Calculated properties

Co1 Ge1 La2 Mn1 Si1 (space group Pm), 2:2 superlattice
functional: PBEsol
mean distance from Si to its 4 nearest neighbours: 2.336 Å
mean distance from Ge to its 4 nearest neighbours: 2.419 Å